Calculated properties

We ran r2SCAN on Li2RaPbSe4 (space group I-42m) and found that its hole effective mass m_h* harmonically averaged over directions is 0.841 m₀.
When Tl₃OCl (space group No. 12) is calculated with r2SCAN+rVV10, the hole effective mass m_h* harmonically averaged over directions is 0.290 m₀.